[PBEsol] Na2SiTeO6 [R3], Ta substituting for Te, 1 in 4 (remark: doubtful: two programs disagree under PBEsol): substitution energy = -4.1 eV
[HSE06] MnPbNa2Br6 [R3], iodine at the bromine position (site 1 of 2), 1 out of 18: lattice constant a = 7.373 Å, lattice constant c = 19.85 Å, mean distance from the doped site to its 4 nearest neighbours = 3.112 Å, change in volume per atom = 1.279 %